Simulation summary

Compound & Symmetry & Method & Energy of formation [eV/atom] \\
\hline
Ir$_{3}$RhY$_{2}$Ge$_{4}$ & P$\bar{4}$m2 & DFT (r2SCAN) & -0.86 \\
Zn$_{3}$Mg$_{3}$Sc$_{2}$ & R3m & DFT (r2SCAN) & -0.24 \\
FeCoRb$_{2}$Se$_{4}$ & Fddd & r²SCAN+rVV10 & -0.82 \\
Rh$_{3}$La & P6$_{3}$/mmc & DFT (r2SCAN) & -0.55 \\